bare Mo(110) surface, reaction RuCpEt(CO)2 → Ru(C5H5)(CO)2* + Et* (RuCpEt(CO)2 = dicarbonyl(cyclopentadienyl)(ethyl)ruthenium), 1.12 nm² periodic slab, gas held at 10 Pa by transition-state theory on r2SCAN+rVV10 (remark: this method missed its lab check on sticking probabilities; with estimated vibrations) → lg(A/s⁻¹) for the forward reaction of the adsorbed reactant, T = 250 °C 13.3, log10 of the surface reaction rate constant relative to the adsorbed state, k in s⁻¹, T = 250 °C 8.4
a-Si3N4 with 4.3 NH2/nm² and 4.3 NH/nm², reaction [C6H5S]* + HfCl4 → Cl* + [C6H5S]HfCl3 at a full inhibitor layer of benzenethiol (bound by PhSH + NH2* → C6H5S* + NH3; 3.4 per nm²), 1.16 nm² periodic slab, gas held at 10 Pa by transition-state theory on r2SCAN+rVV10 (remark: not checked against measurements; its edge-sharing tetrahedra may be unusually reactive; one patch of a glass that a learned potential made; the slab has a lower form; with estimated vibrations) → lg(A/s⁻¹) for the forward reaction of the adsorbed reactant, T = 250 °C 10.8, log10 of the surface reaction rate constant relative to the adsorbed state, k in s⁻¹, T = 250 °C -8.7